Computed values

rhombohedral Mg4SiGe(11-20) surface (R-3m), film 6.7 angstroms in thickness by DFT (PBE) (remark: doubtful: it includes the strain energy of another functional's geometry) → surface energy 0.8 J/m2
trigonal GaAlNAs(11-20) surface (P3m1), film 9.0 angstroms in thickness by DFT (r2SCAN) (remark: doubtful: it includes the strain energy of another functional's geometry) → surface energy 0.2 J/m2
body-centered cubic elemental tantalum(001) surface, film 13.1 angstroms in thickness by DFT (PBE) (remark: doubtful: it includes the strain energy of another functional's geometry) → surface energy 2.5 J/m2; vs observed: Ta (Im-3m): mean surface energy 2.5 J/m² (solid-vapor, at the melting point)
tetragonal LiFeP(100) surface (P4/nmm), film 9.2 angstroms in thickness by DFT (PBEsol) (remark: doubtful) → surface energy 1.9 J/m2